* 4H-SiC, arsenic substituting for silicon paired with an oxygen interstitial, 4H polytype, charge 0, spin 1/2, on the quasi-cubic site of Si, about C1 symmetry, nucleus: C with 4 Si at 1.88 to 1.90 Å, 3.6 Å from the atom with the most spin: r2SCAN on HSE06 geometries (remark: this charge is never the stable one; probably depends on the cell's size; in a test radical the isotropic part was over 25% off the all-electron value) ¹³C isotropic hyperfine parameter a_iso 30.4 MHz, axial component b of the carbon-13 hyperfine tensor (A∥ = a + 2b) 0.25 MHz
* cubic diamond (C), substitutional fluorine, charge +2, spin 1/2, about C3v symmetry, nucleus: C with 4 C at 1.53 to 1.57 Å, 2.31 Å from the atom with the most spin, mean of 3 alike: r2SCAN on HSE06 geometries (remark: in a test radical the isotropic part was over 25% off the all-electron value) ¹³C isotropic hyperfine parameter a_iso 17.2 MHz, axial component b of the carbon-13 hyperfine tensor (A∥ = a + 2b) 1.54 MHz
* alpha-quartz SiO2 (P3221), C on O's site next to C on O's site, charge -1, spin 1/2, about C1 symmetry, nucleus: C with 1 C at 1.48 Å and 2 Si at 1.80 to 1.81 Å, part of the defect and with the most spin: PBEsol on HSE06 geometries ¹³C isotropic hyperfine parameter a_iso 11.9 MHz, axial component b of the carbon-13 hyperfine tensor (A∥ = a + 2b) 31.5 MHz, net spin within the atom's Voronoi cell 0.359 electrons
* zinc-blende GaAs (F-43m), interstitial C, charge 0, spin 1, about Cs symmetry, nucleus: C with 1 As at 1.84 Å and 2 Ga at 1.97 Å, part of the defect and with the most spin: PBEsol on HSE06 geometries ¹³C isotropic hyperfine parameter a_iso 31.8 MHz, axial component b of the carbon-13 hyperfine tensor (A∥ = a + 2b) 24.3 MHz, net spin within the atom's Voronoi cell 0.689 electrons